First-principles data

With r²SCAN, we obtain for Si$_{4}$GeSn$_{3}$ (space group Amm2) (remark: without LO-TO splitting) a highest-frequency Γ mode without LO–TO splitting of 434 cm-1.
With PBEsol, we obtain for AuScY (space group I4mm) (remark: without LO-TO splitting) a highest-frequency Γ mode without LO–TO splitting of 173 cm-1.
Calculations on Sc$_{2}$ZnSeTe$_{3}$ (space group P1) with PBEsol (remark: without LO-TO splitting) yield a highest-frequency Γ mode without LO–TO splitting of 271 cm-1.
With PBEsol, we obtain for MgHfCu4Zn2 (space group P4/mmm) (remark: without LO-TO splitting) a highest-frequency Γ mode without LO–TO splitting of 287 cm-1.
With PET-OMat-S+D3(BJ) (machine-learned potential), we obtain for Ba$_{2}$SeH$_{2}$ (space group I4/mmm) (remark: without LO-TO splitting) a highest-frequency Γ mode without LO–TO splitting of 845 cm-1.
With PBEsol, we obtain for AlIn$_{2}$N$_{3}$ (space group P6$_{3}$mc) (remark: without LO-TO splitting) a highest-frequency Γ mode without LO–TO splitting of 778 cm-1.
Calculations on Zn$_{2}$Cd$_{3}$S$_{4}$Se (space group R3m) (-0.5% uniaxial strain along [11-20]) with r²SCAN (remark: without LO-TO splitting) yield a highest-frequency Γ mode without LO–TO splitting of 334 cm-1.
With LDA, we obtain for GeSiS4 (space group I-4) (remark: without LO-TO splitting) a highest-frequency Γ mode without LO–TO splitting of 529 cm-1.
With r²SCAN, we obtain for BeZn3S4 (space group P-4m2) (remark: without LO-TO splitting) a highest-frequency Γ mode without LO–TO splitting of 564 cm-1.
With HSE06, we obtain for Fe$_{2}$LaC$_{2}$ (space group I4/mmm) (+1.5% biaxial strain in the (001) plane) (remark: without LO-TO splitting) a highest-frequency Γ mode without LO–TO splitting of 602 cm-1.
Calculations on BiRhSe (space group P2$_{1}$3) (at 10 GPa) with PET-OMat-S (machine-learned potential) (remark: without LO-TO splitting) yield a highest-frequency Γ mode without LO–TO splitting of 244 cm-1.
With PBEsol, we obtain for orthorhombic cadmium stannate (+2.4% biaxial strain in the (100) plane, other dimensions held) (remark: without LO-TO splitting) a highest-frequency Γ mode without LO–TO splitting of 562 cm-1.